crystal & symmetry & system & functional & remark & result \\
\hline
rhombohedral ordered Ga0.5Al0.5BN2 & R3m & - & GGA-PBEsol & - & lattice constant a 2.865 Å; lattice constant c 28.22 Å \\
orthorhombic PdNiGeSi & Pmn2_1 & (100) face, film 6.8 angstroms in thickness & GGA-PBEsol & - & work function 4.63 eV \\
Pt3S2Se4 & C2/m & (010) surface, 16.7 Å film & DFT-LDA & doubtful: it includes the strain energy of another functional's geometry & surface energy 1.38 J/m2 \\
cubic HfFe2 & Fd-3m & point defect Ta_{Hf}, substitution level 1/8 & GGA-PBEsol & - & density of states within about 0.4 eV of the Fermi level 0.923 states/eV per atom; spin polarisation near the Fermi level -11.70 %; net spin moment of the cell 24.52 μB; largest spin moment on one atom 1.755 μB \\
Ca2ZnCoSi4O12 & C2 & - & rigid-ion Morse (force field) & - & shear modulus (Hill average) 57.71 GPa; Young's modulus (Hill average) 146.1 GPa; highest zone-centre vibration of the computed cell 973.7 cm⁻¹; energy of mixing from CaCoSi2O6 and CaZnSi2O6 in the C2/c structure 0.153 meV/atom \\
SnGeSTe & R3m & Al substituting for Sn, 1 in 7 & PW91 & - & computed widest gap near the Fermi level 0.354 eV; computed gap between filled and empty levels 0.000 eV \\
IrNiSi2 & Pmn21 & - & DFT-LDA & - & density of states within about 0.2 eV of the Fermi level 0.185 states/eV per atom \\
hexagonal AgB & P6_3/mmc & - & GGA-PBEsol & - & computed band gap 0.00 eV \\
monoclinic ordered W0.6Mo0.4Si2 & C2/m & point defect V_{Si} (q = 0) (next to 1 Mo, 5 Si and 4 W), supercell of 30 atoms & SCAN & - & density of states within about 0.4 eV of the Fermi level 0.332 states/eV per atom \\
rhombohedral BeSiP2 & R3m & - & PET-OMAD-S (machine-learned potential) & - & bulk modulus 90 GPa \\
tetragonal BaIn2SiGe & I4mm & - & GGA-PBEsol & - & energy of formation -0.28 eV/atom \\
tetragonal CsRbFCl & P4mm & - & DFT-LDA & - & computed band gap 4.80 eV \\